Computed values

SrCu$_2$Ag$_3$ in R3m, No. 160 by DFT (PBEsol) (remark: doubtful: the cell and its end members may not have kept one structure) -> energy of mixing from SrAg5 and SrCu5 in the F-43m structure 86.90 meV/atom